- PtAu2Sn6 intermetallic in P-31m, No. 162: r2SCAN interband imaginary permittivity ε″ at 3 eV 11, interband imaginary permittivity ε″ at 5 eV 4.6
- SrIrGa intermetallic in P-6m2, No. 187: r2SCAN enthalpy of formation -0.6 eV atom⁻¹
- BaZn(TeO3)Cl2 in Pnma, No. 62: HSE06 computed Eg 5.2 eV [experiment: BaZn(TeO3)Cl2 (orthorhombic): optical gap = 4.48 eV]
- AgAu5 intermetallic in Cmmm, No. 65: r2SCAN product of resistivity and electron mean free path along the least favourable axis 9.93 ×10⁻¹⁶ Ω m²
- barium zinc vanadium oxide (BaZn2V2O8) in R-3, No. 148: r2SCAN Eg (r2SCAN, no SOC) 3.41 eV
- lanthanum chromium telluride (LaCrTe3) in Pnma, No. 62: r2SCAN+rVV10 electric field gradient Vzz at La 2.36 ×10²¹ V/m², (Vxx − Vyy)/Vzz at the La site 0.60, absolute value of eQV_zz/h at the lanthanum nucleus 11.8 MHz, max. NQR freq. (La) 2.43 MHz, electric field gradient Vzz at Cr 0.78 ×10²¹ V/m², (Vxx − Vyy)/Vzz at the Cr site 0.85
- Ba2Fe2P2N in C2/m, No. 12: r2SCAN maximum integrated spin magnetization within an atomic sphere 2.67 μ_B
- CaSc2Ga3 in P4/mmm: r2SCAN avg. Bader charge (Ca) 1.28 e, avg. Bader charge (Sc) 1.40 e, avg. Bader charge (Ga) -1.36 e
- magnesium hafnium tin carbide (MgHf4SnC2) in P-6m2, No. 187: r2SCAN 400–700 nm absorption cross section per volume of a sphere in water in the small-particle limit 19 μm²/μm³, 700–1350 nm absorption cross section per volume of a sphere in water in the small-particle limit 6.1 μm²/μm³
- barite-type potassium chlorate(VII): r2SCAN computed Eg^dir 6.79 eV [experiment: band gap = 6.0 eV (approximate value)]
- Y4PtGa3 intermetallic in Pmm2, No. 25: r2SCAN interband imaginary permittivity ε″ at 3 eV 8.2, interband imaginary permittivity ε″ at 5 eV 9.0
- barium lanthanum copper oxide (BaLa2CuO5) in I4/mcm, No. 140: r2SCAN conduction-band effective mass 15.00 m₀
- barium thorium ruthenium oxide (Ba2ThRuO6) in C2/m, No. 12: r2SCAN separation of the two highest valence bands in the VBM spin channel 0.59 eV
- Ca2Ga6Al intermetallic in P-3m1, No. 164: r2SCAN absolute value of eQV_zz/h at the gallium nucleus 20.1 MHz, max. NQR freq. (Ga) 10.9 MHz, electric field gradient Vzz at Al -0.89 ×10²¹ V/m², (Vxx − Vyy)/Vzz at the Al site 0.00, absolute value of eQV_zz/h at the aluminum nucleus 3.15 MHz, max. NQR freq. (Al) 0.946 MHz
- calcium nickel germanide (Ca3Ni6Ge2) in Im-3m, No. 229: r2SCAN volume 16 A^3/atom
- indium tin oxide (In2SnO5) in Pnma, No. 62: r2SCAN me* (DOS) 0.20 m₀, effective density of states in the conduction band at 300 K 2.2e+18 cm⁻³, energy of the next conduction band above the lowest one 1.28 eV, effective mass of holes 5.2 m₀, hole DOS effective mass 7.3 m₀, VB effective density of states at 300 K 4.9e+20 cm⁻³
- lithium ruthenium fluoride (LiRuF5) in C2/c, No. 15: r2SCAN distance to the convex hull 22 meV/atom, cohesion energy 4.08 eV atom⁻¹, ρ_calc 3.77 g/cc
- Ca2PbSnTe4 in I4/mmm: r2SCAN+rVV10 volume 33 A^3/atom
- Hf6NbBi2 intermetallic in P-62m, No. 189: r2SCAN 400–700 nm absorption cross section per volume of a sphere in water in the small-particle limit 12 μm²/μm³, 700–1350 nm absorption cross section per volume of a sphere in water in the small-particle limit 4.3 μm²/μm³
- MoSiP3O11 in R-3c, No. 167: r2SCAN+U critical temperature for antiferromagnetic order 2.3 K, molecular-field ordering temperature 3.6 K, paramagnetic Curie temperature θp -3.3 K, total magnon bandwidth W_mag 0.62 meV, spin-wave velocity vsw (maximum) 0.30 km/s, min. magnon speed 0.24 km/s
- Ti4InC2Sb in P-6m2, No. 187: r2SCAN avg. Bader charge (Ti) 1.49 e, avg. Bader charge (In) -0.83 e, avg. Bader charge (C) -2.12 e, avg. Bader charge (Sb) -0.90 e
- SmRhIn in P-62m: r2SCAN real part of the dielectric constant at a wavelength of 633 nm 2.5, imaginary relative permittivity (2nk) at 633 nm 16
- BaAu10Bi intermetallic in Pmmm, No. 47: r2SCAN real part of the dielectric constant at a wavelength of 633 nm -6.5, imaginary relative permittivity (2nk) at 633 nm 16
- VPd5Pt5 intermetallic in P1, No. 1: r2SCAN electric field gradient Vzz at V -0.96 ×10²¹ V/m², (Vxx − Vyy)/Vzz at the V site 0.93, absolute value of eQV_zz/h at the vanadium nucleus 1.21 MHz, max. NQR freq. (V) 0.235 MHz
- tetragonal barium tungstate: r2SCAN ⟨V_Bader⟩(Ba) 23.9 Å³, ⟨V_Bader⟩(W) 10.9 Å³, ⟨V_Bader⟩(O) 16.6 Å³
- sodium cerium uranium selenide (Na2CeUSe4) in P2/m, No. 10: r2SCAN+rVV10 electron m* at 8° relative to the a axis 0.75 m₀, electron effective mass along [010] 0.78 m₀, electron m* at 8° relative to the a–b plane normal 0.87 m₀
- RbSbB2O6 in Cc, No. 9: r2SCAN conduction-band effective mass 0.63 m₀
- La4AuIn intermetallic in P2_1/m, No. 11: r2SCAN DOS(EF) 1.01 per eV per atom
- sodium zirconium sulfide (Na4Zr3S8) in R-3m, No. 166: r2SCAN ab-plane effective electron mass 0.63 m₀, electron m* (∥ c) 3.9 m₀
- lithium disilicate in Ccc2, No. 37: HSE06 computed Eg 7.1 eV
- lithium tin bromide (Li2SnBr4) in C2/m, No. 12: r2SCAN+rVV10 ⟨V_Bader⟩(Li) 4.0 Å³, ⟨V_Bader⟩(Sn) 23.6 Å³, ⟨V_Bader⟩(Br) 39.8 Å³
- C6H5BrN2O2 in Pna2_1, No. 33: r2SCAN+rVV10 shifted to the HSE06 gap n(0) 1.96, high-frequency relative permittivity 3.84, refractive index at a wavelength of 589 nm 2.13, optical birefringence (λ → ∞) 0.528, birefringence (λ = 589 nm) 0.711, νd 4.7